DFT results

rVV10 predicts that an isolated sheet of Hf2Se4TaTe2 (C2/m) (2L) has a density of states within about 0.2 eV of the Fermi energy of 0.415 states/eV per atom.
HSE06 gives the (11-20) surface plane of C2GaGeV4 (P-6m2) (5.9 Å thick film) a density of states within about 0.2 eV of the Fermi energy of 0.463 states/eV per atom.
r2SCAN gives the (11-20) surface plane of C4MoNbTi2 (R-3m) (4.6 Å thick film) a density of states within about 0.2 eV of the Fermi energy of 0.460 states/eV per atom.
vdW-DF-C09 gives the (110) surface plane of Co5Fe (P4/mmm) (6.9 Å thick film) a density of states within about 0.2 eV of the Fermi energy of 1.268 states/eV per atom, a DOS spin polarization near E_F of -67.92 % and a largest local magnetic moment (spin contribution) of 2.892 μ_B.
r2SCAN+SOC gives the (11-20) surface plane of GaLaPd2 (R-3m) (6.6 Å thick film) a density of states within about 0.2 eV of the Fermi energy of 0.571 states/eV per atom.
SCAN+rVV10 gives the (11-20) surface of Ag4Al3 (R3m) (5.8 Å film) (remark: doubtful) a density of states within about 0.2 eV of the Fermi energy of 0.259 states/eV per atom.
LDA gives the (110) surface plane of AlW (Fd-3m) (8.8 Å thick film) a density of states within about 0.2 eV of the Fermi energy of 0.600 states/eV per atom.
HISS predicts that the (11-20) surface of TiMoAlC (P63mc) (6.0 Å film) has a density of states within about 0.2 eV of the Fermi energy of 0.252 states/eV per atom.
LDA gives C4NbTa4 (I4/m) a density of states within about 0.2 eV of the Fermi energy of 0.356 states/eV per atom.
WC predicts that the (110) surface plane of RhW (P4/mmm) (11.6 Å thick film) has a density of states within about 0.2 eV of the Fermi energy of 0.799 states/eV per atom.
LDA predicts that IrAlO4 (Cmmm) has a density of states within about 0.2 eV of the Fermi energy of 0.402 states/eV per atom.
PBEsol gives the (100) surface plane of AsNpTe (P4/nmm) (10.1 Å thick film) a density of states within about 0.2 eV of the Fermi energy of 2.545 states/eV per atom, a DOS spin polarization near E_F of 94.59 % and a largest local magnetic moment (spin contribution) of 3.605 μ_B.